{"compound": "Al6PAs4Sb", "space_group": "#156", "system": "lattice fixed to that of Ga6PAs4Sb", "method": "GFN1-xTB (tight binding)", "lowest q = 0 optical phonon frequency ν_opt (minus sign if imaginary) [cm⁻¹]": 29.90}
{"compound": "ordered Mg0.6Zn0.2Cd0.2", "space_group": "#8", "method": "r2SCAN", "remark": "doubtful: the cell and its end members may not have kept one structure", "mixing enthalpy with respect to Immm Mg3Zn2 and Immm Mg3Cd2 [meV atom⁻¹]": 10.51}
{"compound": "Li2LuBiTe4 (lithium lutetium bismuth telluride)", "space_group": "#10", "method": "PET-MAD-S 1.6 (machine-learned potential)", "lowest q = 0 optical phonon frequency ν_opt (minus sign if imaginary) [cm⁻¹]": 29.54}
{"compound": "HfBaSb2O8", "space_group": "#164", "method": "HISS+SOC", "computed bandgap [eV]": 5.3}
{"compound": "CsCaScF6 (cesium calcium scandium fluoride)", "space_group": "#174", "method": "revTPSS", "cell volume per atom [Å3/atom]": 14}
{"compound": "Al2InP2Sb", "space_group": "#8", "method": "PBEsol", "G_Hill [GPa]": 34.90, "VRH-averaged elastic modulus E [GPa]": 89.35, "Poisson's ratio (Hill)": 0.280, "H_V (empirical estimate) [GPa]": 5.270, "isotropic aggregate V_P [km s⁻¹]": 5.370}
{"compound": "CsK2Cu3As2 (cesium potassium copper arsenide)", "space_group": "#166", "method": "PET-OMat-S (machine-learned potential)", "Debye temperature from elastic wave velocities [K]": 178.3}
{"compound": "intermetallic SrZrPt2", "space_group": "#123", "method": "PBEsol", "c13 [GPa]": 61.46, "c33 [GPa]": 161.7, "c44 [GPa]": 31.28, "unscreened plasma energy averaged over polarisation directions [eV]": 4.571, "Drude ħω_p (ab-plane component) [eV]": 4.971, "c-axis unscreened plasma energy [eV]": 3.640}
{"compound": "SrAgCO3F", "space_group": "#187", "method": "PBEsol", "E_f [eV per atom]": -1.9}
{"compound": "ordered BeCd0.25Zn0.75Te2", "space_group": "#156", "method": "PET-MAD-S 1.6 (machine-learned potential)", "lowest q = 0 optical phonon frequency ν_opt (minus sign if imaginary) [cm⁻¹]": 22.60, "lattice thermal conductivity at 300 K, averaged over x, y and z [W/(m K)]": 10.43, "lattice thermal conductivity κ_⊥ (normal to c) at 300 K [W/(m K)]": 12.48, "c-axis phonon thermal conductivity κ_ph at T = 300 K [W/(m K)]": 6.334, "mean phonon thermal conductivity κ_ph at 300 K, excluding phonon-isotope scattering [W/(m K)]": 11.08}
{"compound": "Ca5VO6 (calcium vanadium oxide)", "space_group": "#12", "system": "+2% [010] uniaxial strain", "method": "HSE06", "remark": "not the ground state", "computed bandgap [eV]": 2.8}
{"compound": "VWS3Te", "space_group": "#156", "method": "LDA", "remark": "doubtful: it includes the strain energy of another functional's geometry", "E_f [eV per atom]": -0.8}
{"compound": "CaZn4O5 (calcium zinc oxide)", "space_group": "#12", "method": "r2SCAN", "remark": "doubtful", "hole eff. mass (directional harmonic avg.) [m_0]": 0.870}
{"compound": "Sr2Co2OSe2F2", "space_group": "I4/mmm", "system": "at 12 GPa", "method": "PET-OMat-S (machine-learned potential)", "cell volume per atom [Å3/atom]": 15}
{"compound": "SnBePAs", "space_group": "#24", "method": "r2SCAN", "unit-cell parameter a [Å]": 5.508, "cell length b [Å]": 5.511, "length of lattice vector c [Å]": 11.09, "crystal density [g/cm^3]": 4.609, "⟨d_NN⟩ [Å]": 2.305}
{"compound": "magnesium germanium nitride", "space_group": "#122", "method": "PBEsol", "c13 [GPa]": 135.6, "c33 [GPa]": 176.2, "c44 [GPa]": 134.7, "Poisson's ratio (Hill)": 0.283, "isotropic aggregate V_P [km s⁻¹]": 7.691, "transverse sound velocity v_t of the polycrystalline aggregate [km s⁻¹]": 4.229}
{"compound": "NiZn2Al6", "space_group": "P-62m", "method": "HISS", "cell volume per atom [Å3/atom]": 15}
{"compound": "ScGa2N3 (scandium gallium nitride)", "space_group": "#44", "method": "r2SCAN", "lowest q = 0 optical phonon frequency ν_opt (minus sign if imaginary) [cm⁻¹]": 170.3, "orientationally averaged electronic relative permittivity ε_r,∞": 5.884, "isotropically averaged refractive index n(λ → ∞)": 2.426}
{"compound": "ordered Mg0.5Hg0.5I", "space_group": "#194", "method": "r2SCAN", "cell volume per atom [Å3/atom]": 43}
{"compound": "Co2LuBGe", "space_group": "#107", "method": "r2SCAN", "ρ(300 K) [μΩ cm]": 13}
{"compound": "CuMoO4-III", "space_group": "P-1", "system": "-4.5% biaxial strain in the (010) plane", "method": "LDA", "remark": "not the ground state", "computed bandgap [eV]": 0.0}
{"compound": "Co3Ga2Ge (cobalt gallium germanide)", "space_group": "#65", "method": "PBEsol", "cell volume per atom [Å3/atom]": 12}
{"compound": "PbClI", "space_group": "#62", "method": "evGW0@PBEsol", "computed bandgap [eV]": 3.5}
{"compound": "ordered Hf0.5Zr1.5Pd", "space_group": "#99", "method": "PBEsol", "E_f [eV per atom]": -0.5}
{"compound": "rutile ruthenium(IV) oxide", "system": "biaxially strained by +1.5% in the (110) plane", "method": "GFN1-xTB (tight binding)", "lowest q = 0 optical phonon frequency ν_opt (minus sign if imaginary) [cm⁻¹]": 136.4}
{"compound": "CaMgBiBr (calcium magnesium bismuth bromide)", "space_group": "#166", "system": "lattice fixed to that of CaMgBiI", "method": "evGW0@r2SCAN", "computed bandgap [eV]": 2.3}
{"compound": "intermetallic V5Co", "space_group": "#65", "method": "SevenNet-l3i5 (machine-learned potential)", "remark": "without LO-TO splitting", "highest phonon wavenumber at q = 0 (without LO–TO splitting) [cm⁻¹]": 250}
{"compound": "BaSr3Hg4In4", "space_group": "Pm", "system": "on the lattice of BaSr3Zn4In4", "method": "r2SCAN", "computed bandgap [eV]": 0.0}
{"compound": "GaLaOSe2", "space_group": "#39", "method": "r2SCAN", "E_f [eV per atom]": -2.0}
{"compound": "TiSi3O8", "space_group": "#10", "method": "r2SCAN", "remark": "without LO-TO splitting", "highest phonon wavenumber at q = 0 (without LO–TO splitting) [cm⁻¹]": 953}
{"compound": "bilayer nickelate La326", "method": "PBEsol", "N(E) within ~0.4 eV of E_F [states/eV per atom]": 0.481}
{"compound": "ordered Mg0.5Zn0.5S0.5Se0.5", "space_group": "#25", "method": "PET-MAD-S 1.6 (machine-learned potential)", "lattice thermal conductivity at 300 K, averaged over x, y and z [W/(m K)]": 17.41, "mean phonon thermal conductivity κ_ph at 300 K, excluding phonon-isotope scattering [W/(m K)]": 18.54}